Computed values

Compound; System; Method; Remark; Energy relative to the wurtzite phase [meV per formula unit]
(Li, Si) co-doped layered hexagonal AlN with 4.17% Li and 8.33% Si on the cation sites, layers held flat; stress-free, Al42Si4Li2N48 SQS supercell, one configuration; HSE06 on r2SCAN+rVV10 geometries; not checked against measurements; 223.7
sphalerite-type Al0.67Sc0.33N with Zn and Ti occupying 2.08% and 2.08% of the cation sublattice, respectively; stress-free, Al30Sc16TiZnN48 SQS supercell, one configuration; PBEsol; not checked against measurements; 104.1